Calculated properties

| crystal | method | shortest distance across [Å] | interface dipole [eV] |
|---|---|---|---|
| Ca2AsI(10-14) covered by Al(100) | r2SCAN+rVV10 | 2.77 | 1.40 |
| Pm-3m MgAu(111) on P63/mmc YSF(0001) | r2SCAN+rVV10 | 1.93 | -0.604 |
| Ca4Bi2O(001) covered by Au(100) | r2SCAN+rVV10 | 2.74 | 1.87 |
| RbAu(110) covered by SrSn2As2(0001) | r2SCAN+rVV10 | 2.89 | 1.23 |
| CaO(100) covered by FeRh(100) | r2SCAN+rVV10 | 2.26 | 1.94 |
| CaF2(111) covered by PdGe(111) | r2SCAN+rVV10 | 2.29 | 0.599 |
| Pm-3m LiTl(110) on P63mc AlN(11-20) | r2SCAN+rVV10 | 1.94 | -0.402 |
| Ca4As2O(001) covered by TaSb2(10-1) | r2SCAN+rVV10 | 2.67 | 1.74 |
| Im-3m Nb(100) on R-3 CaPdF6(11-20), fit 2 | r2SCAN+rVV10 | 2.01 | -3.56 |
| Cs2GeF6(110) covered by K(110) | r2SCAN+rVV10 | 2.77 | 0.858 |
| MgSb2O6(101) covered by W2C(010) | r2SCAN+rVV10 | 1.83 | -0.414 |
| P-3m1 Sb2Te(0001) on R3m MoS2(0001) | r2SCAN+rVV10 | 3.43 | -0.572 |